Calculated properties

According to optB88-vdW//rev-vdW-DF2, H2O adsorbed on Mo(321) precovered with 2.7 CH2CHCH2 per nm² (1.11 nm² cell) (remark: the same calculation in rev-vdW-DF2 missed its lab check on clean surfaces; the layer rearranges into a higher form than its reference, and a lower one may exist) has an adsorption energy E_ads (negative = bound) of -0.56 eV and a change in adsorption energy relative to the clean surface (positive = weaker binding) of 0.29 eV.
According to rev-vdW-DF2 with HSE06 band edges, interstitial Pt in rhombohedral Bi2Se3 (R-3m) (with the pure elements as reservoirs) (remark: a lower state may be missing; not checked against measurements) has a defect formation energy at mid-gap of 1.00 eV and a favoured charge state with the Fermi energy at the middle of the band gap of 2 e.
According to PBEsol on HSE06 geometries, the Cd_Si defect in alpha-quartz SiO2 (charge +1, spin 3/2, about C1 symmetry, nucleus: O with 2 Si at 1.61 to 1.63 Å, 5.04 Å from the atom with the most spin) (remark: a lower, rearranged state exists) has a Fermi contact hyperfine coupling a_iso of ¹⁷O of -1.22 MHz, an A_dip(¹⁷O) (A∥ = A_iso + 2A_dip) of -7.23 MHz, an e²qQ/h for ¹⁷O of -4.57 MHz and a Voronoi spin population of the atom of 0.129 electrons.
At the r2SCAN + T-matrix and Boltzmann transport level, the As_O defect in cassiterite (SnO2) (1E20 defects/cm3 of charge +5, As shifted off its lattice site (interstitial-like, adjacent vacancy), no phonon scattering by carriers, direction-averaged) (remark: this method missed its lab check on dopants that give free carriers; the defect's scattering is probably a little low; its structure depends on the supercell's size) shows a κ_L reduction at 300 K of 58 % and an increase in inverse thermal conductivity at 300 K of 29 m K/kW.
At the detailed balance with unit sticking on RPBE//rev-vdW-DF2 level, HCN(ads) on Ir(100) (remark: the same calculation in rev-vdW-DF2 missed its lab check on binding energies) shows a log10(k_des/s⁻¹) at 200 °C of 1.9, a log10(k_des/s⁻¹) at 300 °C of 4.6 and a log10(k_des/s⁻¹) at 400 °C of 6.4.
According to ωB97M-V//r2SCAN+rVV10 with a CCSD(T) cluster correction, the reaction O-H* + SiH2Cl2 → O-SiH2Cl* + HCl (first ligand exchange) on germanium (100)-(2×1) surface passivated with one OH and one H per dimer, OH groups in a line on one side of the dimer row (1.28 nm² supercell) (remark: not checked against measurements) has an adsorption energy of the reactant before it reacts (negative values mean binding) of -0.54 eV, a reaction energy ΔE, separated reactants → separated products of -0.40 eV, a reaction energy ΔE, separated reactants → adsorbed products (before desorption) of -0.83 eV and an E_des (product) of 0.43 eV.
At the GGA-PBEsol level, amorphous Ru24Ta36N40 (melt-quenched) (remark: not fully relaxed; a learned potential made the glass) shows a N(E_F) of 0.40 states/(eV atom).
At the GGA-PBEsol level, the band of the rock of CH3 bonded to Si (mixed with the antisymmetric Si-C stretch of CH3 bonded to Si; the 2nd highest in wavenumber of 3 such; one mode per cell) at the reacting site after the step SiMe3(NMe2) → SiMe3* + NMe2* on bare (10-10) facet of GaN (1.0 nm² surface cell) (remark: the product may have lower forms) shows a harmonic normal-mode frequency of 748 1/cm.
At the B3LYP-D4/C-PCM level, the second transition state in the aqueous oxidation of the Si-H bond of SiH(OH)2-H by HO2⁻ (3 further explicit waters, etchant at 1 mol/L, multistep oxidation; at this point: H-O forms, Si-H breaks, O-O breaks and H transfer) shows a Si–H(leaving group) distance of 1.620 Å and a modulus of the imaginary frequency ω_i of 664 1/cm.
At the r²SCAN level, an In atom (bonded to 6 O; 3.77 Å from the defect) at an O vacancy holding one H (charge +1; as H on metal; the missing O was bonded to 3 In and 1 Ga; nearest metals In at 2.0 Å, In at 2.4 Å, Ga at 2.5 Å, In at 2.6 Å and In at 2.8 Å) in amorphous ternary oxide containing indium and gallium in a mole ratio of 3 to 1 (remark: such values missed their lab check, which had only other elements; a learned potential made the glass; includes a lasting rearrangement of the glass; the sign means little, as η is near 1) shows a ¹¹⁵In C_Q of -164 MHz and a quadrupole asymmetry parameter η of 0.96.
At the r2SCAN on HSE06 geometries level, the Pd_Zn defect in wurtzite ZnO (charge -1, spin 1/2, about Cs symmetry, nucleus: O with 4 Zn at 1.96 to 1.99 Å, 3.25 Å from the atom with the most spin) (remark: in a test radical the isotropic part was over 25% off the all-electron value) shows a Fermi contact hyperfine coupling a_iso of ¹⁷O of -3.75 MHz and an A_dip(¹⁷O) (A∥ = A_iso + 2A_dip) of -1.15 MHz.
At the r²SCAN level, hexagonal InP (P6_3mc, No. 186) (hexagonal wurtzite, tensile loading parallel to [2-1-10], cell otherwise free to deform) shows a small-strain Young's modulus of 93 GPa.
At the PBEsol on rescaled r2SCAN geometries level, the Ar_i defect in cubic Pt (Fm-3m, No. 225) (Ar occupying the site of a dislodged Pt atom, at 1 bar Ar partial pressure, if no compound precipitates) (remark: not checked against measurements; run without spin, though r2SCAN would give the crystal moments; the small cell strains the interstitial, raising its energy) shows a base-10 logarithm of the solid solubility of argon at 100 °C in atoms per matrix atom of -156.9, a base-10 logarithm of the solid solubility of argon at 400 °C in atoms per matrix atom of -89.6 and a base-10 logarithm of the solid solubility of argon at 800 °C in atoms per matrix atom of -58.4.
At the HSE level, Y_Zr–H_i in ordered Hf0.5Zr0.5O2 (Pc, No. 7) (M_tot = 1 μ_B at q = +1, M_tot = 0 μ_B at q = 0, metastable state at q = 0) (remark: the same atoms are lower as another defect) shows a mass-weighted displacement ΔQ between charge states +1 and 0 of 3.05 amu^½ Å and a maximum displacement of any atom between the q = +1 and q = 0 geometries of 0.18 Å.
At the r²SCAN level, N_O–N_O in α-Al2O3 (charge +1, C1 symmetry, atom: one of the defect's two N, with 1 N and 3 Al as neighbours) shows a largest eigenvalue of the on-site force-constant matrix (all other atoms held fixed) of 27.6 eV/Å², an on-site force constant along the intermediate principal axis (all other atoms fixed) of 20.8 eV/Å² and a smallest eigenvalue of the on-site force-constant matrix with all other atoms held fixed of 18.2 eV/Å².
At the r²SCAN level, the Au_Ga defect in monoclinic Ga2O3 (Ga site with O coordination number 6 and average bond distance 2.00 Å, supercell moment 1 μB for charge -1, 0 μB for charge -2) (remark: it has rearranged away from the named sites; such values missed their lab check) shows a reorganization energy in charge state -1, from the optimized geometry of charge state -2 of 1.45 eV.